Q: What does LDA give for tetragonal Zn₄SeS₂Te in I4̄ (remark: doubtful: it includes the strain energy of another functional's geometry)?
A: The energy of mixing from Zn4Se3Te and Zn4S3Te in the I-42m structure is -2.079 meV/atom.